{"formula": "amorphous InGaZnO4 of low density (4.75 g/cm³)", "case": "O atom (neighbours Ga at 1.81 Å (which has 4 O), Zn at 1.99 Å (4 O), In at 2.04 Å (3 O); 2.85 Å from the defect) at an O vacancy holding one H (charge 0; as H on metal; the missing O was bonded to 2 In and 1 Ga; nearest metals Ga at 1.7 Å, In at 1.9 Å, Ga at 3.3 Å, In at 3.4 Å and Zn at 3.7 Å)", "xc": "LAK on r²SCAN geometries", "remark": "a learned potential made the glass; this form is never the stable one in HSE06", "net s spin on the atom (in its PAW sphere) [electrons]": 0.007, "net p spin on the atom (in its PAW sphere) [electrons]": 0.079}